DFT results

TiSi (space group #62), sulfur in an interstitial position, most favorable position, S surrounded by 4 Ti and 4 Si atoms
functional: r²SCAN
shortest S-Ti interatomic distance: 2.23 Å
shortest S-Si interatomic distance: 2.44 Å
shortest distance from S to any Ti site of the undistorted host lattice: 1.96 Å